Computed values

[DFT-PBEsol] HgCu2SiSe2S2 (Fmm2): transverse speed of sound in a polycrystal = 2.139 km/s, elastic Debye temperature = 261.9 K
[MACE-MPA-0 (machine-learned potential)] In2Bi2SO5 (P1): transverse speed of sound in a polycrystal = 2.006 km/s, elastic Debye temperature = 261.6 K
[rigid-ion Morse (force field)] Zn5MgGeO8 (Immm): transverse speed of sound in a polycrystal = 3.851 km/s, elastic Debye temperature = 595.8 K
[DFT-r2SCAN] GaB4P4Sb (Imm2): transverse speed of sound in a polycrystal = 5.231 km/s, elastic Debye temperature = 704.4 K
[DFT-HSE06] NiSc2Sb (Amm2): transverse speed of sound in a polycrystal = 3.103 km/s, elastic Debye temperature = 378.2 K
[PET-OMat-S (machine-learned potential)] Pb3SiGe8 (P1): transverse speed of sound in a polycrystal = 2.084 km/s, elastic Debye temperature = 227.3 K
[DFT-PBEsol] WCrSi2C4 (P3m1): transverse speed of sound in a polycrystal = 3.874 km/s, elastic Debye temperature = 581.0 K
[DFT-PBEsol] Sr2ZrPbO6 (P21/c): transverse speed of sound in a polycrystal = 3.228 km/s, elastic Debye temperature = 443.6 K